{"formula": "FrRb4H5", "sg": "Immm", "case": "(100) surface, 8.5 Å film", "xc": "HSE06", "film thickness measured between the outermost atomic centers [angstrom]": 6.637, "shortest interatomic distance [angstrom]": 2.776}
{"formula": "tetragonal Mg₅NiZn₄", "sg": "P4/mmm", "case": "(110) surface, 9.0 Å thin film", "xc": "r2SCAN", "remark": "doubtful: two programs disagree under PBEsol", "film thickness measured between the outermost atomic centers [angstrom]": 7.337, "shortest interatomic distance [angstrom]": 2.558}
{"formula": "AcOH", "sg": "R-3m", "case": "(10-10) surface, 7.2 Å film", "xc": "PBEsol", "film thickness measured between the outermost atomic centers [angstrom]": 6.408, "shortest interatomic distance [angstrom]": 2.141}
{"formula": "rhombohedral BaTiH₄", "sg": "R3̄m", "case": "(112̄0) surface, 5.2 Å thin film", "xc": "r2SCAN", "film thickness measured between the outermost atomic centers [angstrom]": 4.181, "shortest interatomic distance [angstrom]": 1.857}
{"formula": "hexagonal caesium hydride", "sg": "P6₃/mmc", "case": "(101̄0) surface, 14.9 Å thin film", "xc": "HSE06", "film thickness measured between the outermost atomic centers [angstrom]": 13.48, "shortest interatomic distance [angstrom]": 3.017}
{"formula": "Eu2RuH6", "sg": "Fm-3m", "case": "(110) surface, 10.4 Å film", "xc": "PBEsol", "film thickness measured between the outermost atomic centers [angstrom]": 9.923, "shortest interatomic distance [angstrom]": 1.702}
{"formula": "monoclinic YHOSe", "sg": "P2₁/m", "case": "(110) surface, 12.5 Å thin film", "xc": "HSE06", "film thickness measured between the outermost atomic centers [angstrom]": 11.00, "shortest interatomic distance [angstrom]": 0.968}
{"formula": "orthorhombic CsH₂I", "sg": "Pmmn", "case": "(010) surface, 11.1 Å thin film", "xc": "r2SCAN", "film thickness measured between the outermost atomic centers [angstrom]": 12.27, "shortest interatomic distance [angstrom]": 0.745}
{"formula": "tetragonal Ca₂PdH₄", "sg": "I4/mmm", "case": "(100) surface, 5.3 Å thin film", "xc": "r2SCAN", "film thickness measured between the outermost atomic centers [angstrom]": 4.361, "shortest interatomic distance [angstrom]": 1.643}
{"formula": "tetragonal Cs₃H₂F", "sg": "I4/mmm", "case": "(110) surface, 6.1 Å thin film", "xc": "HSE06", "film thickness measured between the outermost atomic centers [angstrom]": 3.196, "shortest interatomic distance [angstrom]": 2.842}
{"formula": "orthorhombic KPdH", "sg": "Cmcm", "case": "(100) surface, 10.9 Å thin film", "xc": "HSE06", "film thickness measured between the outermost atomic centers [angstrom]": 8.047, "shortest interatomic distance [angstrom]": 1.722}
{"formula": "Mg3Ru", "sg": "I4/mmm", "case": "(100) surface, 10.2 Å film", "xc": "r2SCAN", "remark": "doubtful: the cell's symmetry or starting geometry may have kept it from a lower structure", "film thickness measured between the outermost atomic centers [angstrom]": 8.706}
{"formula": "K2HfH6", "sg": "P-62m", "case": "(10-10) surface, 16.3 Å film", "xc": "HSE06", "film thickness measured between the outermost atomic centers [angstrom]": 14.36, "shortest interatomic distance [angstrom]": 1.939}
{"formula": "orthorhombic trimanganese silicide", "sg": "Pmmn", "case": "(001) surface, 4.2 Å thin film", "xc": "PBEsol", "remark": "doubtful: the cells may differ in a second way, such as a distortion that only some of them made, so their differences needn't come from the stated change", "film thickness measured between the outermost atomic centers [angstrom]": 2.605}
{"formula": "Ni2H", "sg": "P-3m1", "case": "(10-10) surface, 10.9 Å film", "xc": "r2SCAN", "film thickness measured between the outermost atomic centers [angstrom]": 9.745, "shortest interatomic distance [angstrom]": 1.729}
{"formula": "tetragonal Zr₂PdH₂", "sg": "I4/mmm", "case": "(100) surface, 6.3 Å thin film", "xc": "r2SCAN", "film thickness measured between the outermost atomic centers [angstrom]": 5.116, "shortest interatomic distance [angstrom]": 1.998}
{"formula": "tetragonal KHBr₂", "sg": "I4/mcm", "case": "(100) surface, 7.3 Å thin film", "xc": "HSE06", "film thickness measured between the outermost atomic centers [angstrom]": 6.296, "shortest interatomic distance [angstrom]": 1.498}
{"formula": "orthorhombic Pb₅Se₂Te₃", "sg": "Immm", "case": "(100) surface, 8.9 Å thin film", "xc": "HSE06", "film thickness measured between the outermost atomic centers [angstrom]": 7.133}
{"formula": "tetragonal europium hydride bromide", "sg": "P4/nmm", "case": "(100) surface, 4.1 Å thin film", "xc": "PBEsol", "film thickness measured between the outermost atomic centers [angstrom]": 3.558, "shortest interatomic distance [angstrom]": 2.330}
{"formula": "orthorhombic KH₂N", "sg": "P2₁2₁2", "case": "(100) surface, 9.2 Å thin film", "xc": "PBEsol", "film thickness measured between the outermost atomic centers [angstrom]": 9.336, "shortest interatomic distance [angstrom]": 1.034}
{"formula": "monoclinic Ba₄Ag₂N", "sg": "P2₁/m", "case": "(010) surface, 3.8 Å thin film", "xc": "r2SCAN", "remark": "doubtful: the cells may differ in a second way, such as a distortion that only some of them made, so their differences needn't come from the stated change", "film thickness measured between the outermost atomic centers [angstrom]": 3.868}
{"formula": "orthorhombic Cd₄ZnSTe₄", "sg": "Imm2", "case": "(100) surface, 6.7 Å thin film", "xc": "PBEsol", "remark": "doubtful: the cells may differ in a second way, such as a distortion that only some of them made, so their differences needn't come from the stated change", "film thickness measured between the outermost atomic centers [angstrom]": 4.992}
{"formula": "orthorhombic LiCe₂O₃H", "sg": "Immm", "case": "(100) surface, 8.6 Å thin film", "xc": "PBEsol", "film thickness measured between the outermost atomic centers [angstrom]": 7.816, "shortest interatomic distance [angstrom]": 1.722}
{"formula": "tetragonal HoAu₂", "sg": "I4/mmm", "case": "(001) surface, 4.5 Å thin film", "xc": "PBEsol", "film thickness measured between the outermost atomic centers [angstrom]": 3.063}